[DFT-PBEsol] Cd4Zn2Se3S3 (#6), m/n superlattice, m = 1, n = 1: average distance between S and its 4 nearest neighbours = 2.476 Å, average distance between Se and its 4 nearest neighbours = 2.561 Å
[DFT-PBE] MoGeSi (#107): V/N = 14 Å^3/atom
[SCAN] SnPbGeSi (Pmm2), 1 + 1 superlattice: average DOS within approximately ±0.4 eV of the Fermi level = 0.075 states/eV per atom
[DFT (LDA)] Mn2Fe2Pt2CoNi (#7), m/n superlattice, m = 2, n = 2 (remark: doubtful: it includes the strain energy of another functional's geometry): ΔHf = 0.2 eV/atom
[DFT (LDA)] SbAsS2I2 (#26), m/n superlattice, m = 4, n = 4: conduction-band effective mass = 0.30 m_e
[DFT (r2SCAN)] ordered Cs0.5Na0.5Au (#123): average DOS within approximately ±0.4 eV of the Fermi level = 0.073 states/eV per atom
[DFT (r2SCAN)] Ta2W2CN (#10): average DOS within approximately ±0.4 eV of the Fermi level = 0.441 states/eV per atom
[DFT-PBEsol] cubic perovskite LAO: conduction-band effective mass = 0.52 m_e